Simulation summary

Calculations on Cu at the grain boundary of a Σ3 (112)[1-10] symmetric tilt bicrystal of fcc Rh (substitutional (Rh replaced), solute loading 5.65 atoms per nm²) with r2SCAN yield a shortest Cu-Rh distance of 2.52 Å, a shortest Cu-Cu distance of 2.69 Å, a Bader charge of the Cu solute of 0.18 e and an expansion normal to the boundary, relative to the clean one of -0.13 Å.